First-principles data

Cs4PtS [P4/mmm] was studied in r²SCAN, where its electron band mass equals 0.43 m0.
Within r2SCAN+rVV10, CsGdMnTe3 [Cmcm] is found to have an electron band mass of 3.50 m0.
CdSiTeO₆ [P3̄1c] was studied in r²SCAN, where its electron band mass equals 0.35 m0.
Within r2SCAN+U, LaMnGaO₅ [Pbam] is found to have an electron band mass of 3.70 m0.
Rb₂ThI₅Br [I4mm] was studied in r2SCAN+rVV10, where its electron band mass equals 2.40 m0.
Cs₃LaPu₂S₆ [C2/m] was studied in r2SCAN+rVV10, where its electron band mass equals 12.00 m0.
SiS2 [P21/c] was studied in r2SCAN+rVV10, where its electron band mass equals 0.59 m0.
C13H15NO4Zn [P-1] was studied in r2SCAN+rVV10, where its electron band mass equals 9.90 m0.